M-phase (P21/c) HfO2 (-111) film with 2 layers of metal ions and vacuum on both sides, in-plane lattice constants optimized, areas taken before relaxation, unpassivated; r2SCAN+rVV10 (remark: not checked against measurements; the k-mesh can miss a band edge); EA (bulk band edge, mean of both faces): 2.68 eV
a free-standing (111) film of 4 cation layers cut from polar orthorhombic (Pca21) ZrO2, polar axis c, 1×2 cell, with 1 × (O²⁻ added on the positive face and O²⁻ taken off on the negative face) per 92 Å² cell; r2SCAN+rVV10 (remark: not checked against measurements; the k-mesh can miss a band edge); EA (bulk band edge, positive polar face): 2.98 eV; electron affinity χ of the negatively poled surface, referenced to the bulk conduction band minimum: 2.75 eV
T-phase (P42/nmc) Hf0.5Zr0.5O2 (001) film with 12 layers of metal ions and vacuum on both sides, 3.6 x 3.6 x 5.2 Å reference cell for hkl, interleaved Hf and Zr planes, uncovered surfaces; r2SCAN+rVV10 (remark: not checked against measurements; the k-mesh can miss a band edge); EA (bulk band edge, mean of both faces): 3.49 eV